Calculated properties

CuBe<sub>3</sub>AlO<sub>5</sub> in R3m
functional: r²SCAN
density: 4.10 g/cm³
energy above competing phases: 5 meV/atom
cohesive energy: 6.01 eV/atom

Sc<sub>11</sub>Nb<sub>3</sub>O<sub>24</sub> in P1
functional: r²SCAN
density: 4.45 g/cm³
energy above competing phases: 8 meV/atom
cohesive energy: 7.08 eV/atom

HfSeS in P3m1
functional: r2SCAN+D4
bulk modulus: 32 GPa

BiInO<sub>3</sub> in R3c
functional: r2SCAN+rVV10
shear modulus: 33 GPa
Young's modulus: 90 GPa

MnZn3 in P63/mmc, (10-10) surface
functional: r²SCAN
surface energy: 1.04 J/m²

Zr3CuAu5 in I4mm
functional: r²SCAN
formation energy: -0.55 eV per atom

Y<sub>4</sub>CdMo<sub>3</sub>O<sub>16</sub> in P2/c
functional: r²SCAN
density: 5.51 g/cm³
cohesive energy: 6.21 eV/atom

(011)-oriented Ca<sub>11</sub>Fe<sub>2</sub>N<sub>10</sub> surface in Cm
functional: r²SCAN
remark: may be polar
surface energy: 0.87 J/m²

(103)-oriented ThNiCuSi<sub>2</sub> surface in I-4m2, spin-restricted
functional: PBEsol
surface energy: 1.63 J/m²

MgInAlS<sub>4</sub> in P2/m
functional: r2SCAN+rVV10
volume: 22.1 Å³ per atom

VMoN<sub>2</sub> in P-6m2
functional: r²SCAN
resistivity at 300 K of a square wire 8 nm wide in r2SCAN: 17.4 μΩ cm

Sn<sub>3</sub>SbAs<sub>2</sub> in P-3m1
functional: r2SCAN+rVV10
energy above competing phases: 23 meV/atom
states at Fermi level: 0.32 per eV per atom

SbAsTe<sub>2</sub>S in P3m1
functional: HSE06 with spin-orbit coupling
computed band gap: 0.52 eV

Tl<sub>2</sub>GaGe<sub>2</sub>Si<sub>2</sub>BO<sub>12</sub> in I4<sub>1</sub>
functional: r²SCAN
lattice thermal conductivity along a at 300 K by the Boltzmann equation in r2SCAN: 0.76 W/(m K)
lattice thermal conductivity along b at 300 K by the Boltzmann equation in r2SCAN: 0.76 W/(m K)
lattice thermal conductivity along c at 300 K by the Boltzmann equation in r2SCAN: 0.88 W/(m K)
free path beyond which half of the heat is carried at 300 K by the Boltzmann equation in r2SCAN: 0.9 nm
mean lattice thermal conductivity with one isotope of each element at 300 K by the Boltzmann equation in r2SCAN: 0.80 W/(m K)
share of the heat-carrying phonons' scattering that is by four-phonon collisions at 300 K by the Boltzmann equation in r2SCAN: 24.7 %

ordered Hg<sub>0.5</sub>Zn<sub>0.5</sub>Te in R3m, temperature: 600, bands: hse06, carriers: holes, doping: 19
functional: r2SCAN's bands fitted to HSE06's (with spin-orbit coupling)
band gap of the bands used, in HSE06 with spin-orbit coupling: 0.47 eV

Be<sub>2</sub>SiO<sub>4</sub> in Pnma
functional: r²SCAN
density: 3.00 g/cm³
energy above competing phases: 71 meV/atom
cohesive energy: 6.32 eV/atom
experiment: Be2SiO4 (phenakite, R-3): density 2.99 g/cm³ (mineral specific gravity)